Crystal  Symmetry  Theory  Remark  Result
BaSrAuAs  F-43m, #216  GGA-PBEsol  doubtful  average high-frequency dielectric constant 23.10; direction-averaged lattice contribution to the thermal conductivity at 300 K 0.834 W/m·K; mean κ_lat of the monoisotopic crystal at T = 300 K 0.834 W/m·K; static refractive index n(0) averaged over directions 4.806
CaZnSi  C2/m, #12  r2SCAN+SOC  -  DOS within ~0.2 eV of E_F 0.246 states/eV per atom
Si2CGe  Pmm2, #25  r²SCAN  -  cell volume per atom 15.5 Å^3/atom
MgZr3Pt2PdAl2  Amm2, #38  HSEsol  -  DOS within ~0.2 eV of E_F 0.319 states/eV per atom